| compound | symmetry | case | method | result |
|---|---|---|---|---|
| YRuRh2C | #65 | Ir-for-Rh substitution, sublattice concentration 1/12 | DFT (LDA) | density of states within about 0.4 eV of the Fermi level 0.534 states/eV per atom |
| Hf6Fe5Ni | #71 | neutral Hf-on-Fe antisite (site 2 of 3), 24 atoms per supercell | DFT-HSE06 | density of states within about 0.4 eV of the Fermi level 0.605 states/eV per atom |
| half-Heusler MgNiSb | - | Ag-for-Mg substitution, sublattice concentration 1/8 | DFT-r2SCAN | density of states within about 0.4 eV of the Fermi level 0.479 states/eV per atom |
| Ti2Bi | #139 | - | r²SCAN+SOC | density of states within about 0.4 eV of the Fermi level 1.111 states/eV per atom |
| AuCu | #51 | - | r²SCAN+rVV10 | density of states within about 0.4 eV of the Fermi level 0.272 states/eV per atom |
| rutile ruthenium dioxide | - | - | DFT-HSE06 | density of states within about 0.4 eV of the Fermi level 0.224 states/eV per atom |
| GaAl5 | #164 | Pb-for-Ga substitution, sublattice concentration 1/4 | MS2 | density of states within about 0.4 eV of the Fermi level 0.417 states/eV per atom |
| YMnCrSi2 | #119 | neutral C interstitial, 25 atoms per supercell | r²SCAN+rVV10 | density of states within about 0.4 eV of the Fermi level 0.444 states/eV per atom; spin polarisation near the Fermi level 5.52 %; net spin moment of the cell 3.771 μB; largest spin moment on one atom 3.426 μB |
| NbMo7 | R-3m | neutral Nb-on-Mo antisite (site 1 of 3), 32-atom cell | HSEsol | density of states within about 0.4 eV of the Fermi level 0.397 states/eV per atom |
| CaYPd6 | P-6m2 | - | DFT-HSE06 | density of states within about 0.4 eV of the Fermi level 0.299 states/eV per atom |
| BaO2F | #160 | P-for-O substitution (4-fold site), sublattice concentration 1/16 | AM05 | density of states within about 0.4 eV of the Fermi level 0.742 states/eV per atom |
| Sc3CoAg2 | #65 | - | optB86b-vdW | density of states within about 0.4 eV of the Fermi level 0.809 states/eV per atom |